Simulation summary

Formula & Space group & Theory & Result & experimental value \\
\hline
scandium sulfide (Sc₆S₅) & No. 12 & r²SCAN+rVV10 & density ρ 3.51 g cm⁻³; decomposition energy ΔEd (compound minus competing phases) 5 meV/atom; energy of cohesion 5.66 eV/atom; density of states at the Fermi level 0.43 per eV per atom & - \\
indium tantalate & No. 60 & r2SCAN & density ρ 8.35 g cm⁻³; decomposition energy ΔEd (compound minus competing phases) 100 meV/atom; energy of cohesion 6.15 eV/atom & - \\
B₂AsP & No. 122 & r2SCAN & density ρ 4.19 g cm⁻³; decomposition energy ΔEd (compound minus competing phases) 17 meV/atom; energy of cohesion 4.95 eV/atom & - \\
La₇ScTi₈Sb₈O₄₈ & No. 149 & r²SCANh & density ρ 5.51 g cm⁻³; decomposition energy ΔEd (compound minus competing phases) 27 meV/atom & - \\
Li3CuMg8In4S16 & Cm & r2SCAN & density ρ 2.88 g cm⁻³; decomposition energy ΔEd (compound minus competing phases) 18 meV/atom; energy of cohesion 3.80 eV/atom & - \\
SrBi2Nb2O9 & Cmc21 & r2SCAN & density ρ 7.13 g cm⁻³; decomposition energy ΔEd (compound minus competing phases) -18 meV/atom; energy of cohesion 5.67 eV/atom & density = 7.293 g/cm³ (orthorhombic Aurivillius, ceramic, X-ray density, XRD Rietveld refinement) \\
TlSbP₂Se₆ & No. 4 & r²SCAN+rVV10 & density ρ 5.29 g cm⁻³; decomposition energy ΔEd (compound minus competing phases) -18 meV/atom; energy of cohesion 3.11 eV/atom & - \\
TmNiIr & Imma & r2SCAN & density ρ 14.62 g cm⁻³; decomposition energy ΔEd (compound minus competing phases) -15 meV/atom; density of states at the Fermi level 0.85 per eV per atom & - \\
In2TeSe & P-6m2 & r2SCAN & density ρ 5.33 g cm⁻³; decomposition energy ΔEd (compound minus competing phases) 20 meV/atom; energy of cohesion 2.96 eV/atom & - \\
Mn-Pt-In compound MnPt₅In & No. 123 & r2SCAN & density ρ 16.02 g cm⁻³; decomposition energy ΔEd (compound minus competing phases) 105 meV/atom; energy of cohesion 5.27 eV/atom; density of states at the Fermi level 0.65 per eV per atom & - \\
Sr₂PH & No. 14 & r²SCAN+rVV10 & density ρ 3.51 g cm⁻³; decomposition energy ΔEd (compound minus competing phases) 7 meV/atom; energy of cohesion 3.52 eV/atom & - \\
Ca4TiN4 & P-1 & r²SCAN+rVV10 & density ρ 3.14 g cm⁻³; decomposition energy ΔEd (compound minus competing phases) -51 meV/atom; energy of cohesion 5.07 eV/atom & - \\